Computed values

[r2SCAN] Sb2O5 in C2/c, (100) surface, ending in O over Sb: specific surface energy = 0.98 J/m2
[r2SCAN with HSE06 band edges] Bi2MgO6 in P42/mnm, interstitial Mg, in equilibrium with the phases into which the crystal would decompose (remark: further charges may be stable): formation energy (charge +2, Fermi level at VBM) = -2.11 eV, formation energy (charge +1, Fermi level at VBM) = -1.12 eV, formation energy (charge 0, Fermi level at VBM) = -0.09 eV
[r2SCAN+U] Sr2NiWO6 in I4/m, (001) surface, ending in Sr2O2 over NiWO4 and, on the other side, ending in NiWO4 over Sr2O2: average surface energy of the two slab faces = 1.33 J/m2, occupied surface-state energy relative to the VBM = 0.69 eV, average of the principal surface stresses (mean of both faces, tension positive) = 1.7 N/m
[r2SCAN] GaZn3Ti4 in Pmmm, (001) slab, terminated by TiGa over TiZn: work function φ = 4.10 eV
[r2SCAN+rVV10] SrEuH2I2 in P4mm: exfoliation energy per unit area = 16.4 meV/Å², exfoliation energy E_exf = 49 meV per atom, electrostatic potential step across the monolayer = 0.05 eV
[RPA+ on HSE06's orbitals] SiC, B migration by the interstitial mechanism, 3C, charge +3 (remark: this method missed its lab check): barrier to long-range migration in 3D = 3.02 eV
[r2SCAN] Zn4Au3AgBa2 in P-4m2, (112) slab, terminated by AuZn over Ba2AgAuZn2: Au surface-atom displacement along the outward normal, referenced to the slab center = -0.47 Å, Zn surface-atom displacement along the outward normal, referenced to the slab center = -0.23 Å
[HSE06] chalcopyrite ZnSiSb2, aluminum replacing silicon: (0/1−) charge transition level above the VBM = 0.01 eV, (0/1−) charge transition level below the CBM = 1.16 eV
[HSE06] SrS3 in P-421m, Cl on S's site, site 4e at 0.18 0.68 0.47: (1+/0) charge transition level above the VBM = 0.68 eV, (1+/0) charge transition level below the CBM = 1.91 eV, (0/1−) charge transition level above the VBM = 1.19 eV, (0/1−) charge transition level below the CBM = 1.40 eV
[r2SCAN with HSE06 band edges] ferroelectric orthorhombic zirconium dioxide, erbium replacing zirconium: PL FWHM (300 K, electron capture, initial charge 0) = 0.63 eV
[r2SCAN] ZrCuGeAs in P4/nmm, (100) surface, ending in ZrCuGeAs over ZrCuGeAs: Zr surface-atom displacement along the outward normal, referenced to the slab center = -0.25 Å, Cu surface-atom displacement along the outward normal, referenced to the slab center = -0.25 Å, Ge surface-atom displacement along the outward normal, referenced to the slab center = 0.06 Å, As surface-atom displacement along the outward normal, referenced to the slab center = 0.14 Å
[r2SCAN] infinite-layer CuSrO2 in P4/mmm, (001) slab, terminated by half a plane of Sr over CuO2: work function φ = 1.07 eV
[r2SCAN with HSE06 band edges] KScO2 in R-3m (remark: only lower bounds): p-type Fermi-level pinning energy relative to the valence band maximum = 0.42 eV, E_C − E_F at the n-type dopability limit = 1.47 eV
[r2SCAN] PtRhCo2 in P4/mmm, (111) slab, terminated by PtRhCo2 over PtRhCo2: Co surface-atom displacement along the outward normal, referenced to the slab center = -0.12 Å, Rh surface-atom displacement along the outward normal, referenced to the slab center = -0.05 Å, Pt surface-atom displacement along the outward normal, referenced to the slab center = 0.04 Å
[HSE06] α-aluminum oxide in R-3c, carbon replacing aluminum next to nitrogen replacing oxygen (remark: C_Al–N_O(+4) has rearranged away from the named sites): metastable (4+/3+) charge transition level above the VBM = 1.86 eV, metastable (4+/3+) charge transition level below the CBM = 6.25 eV
[r2SCAN with HSE06 band edges] Sc3YO6 in P21/m, scandium interstitial (remark: further charges may be stable): free-to-bound emission linewidth at room temperature (hole capture in charge state +2) = 0.58 eV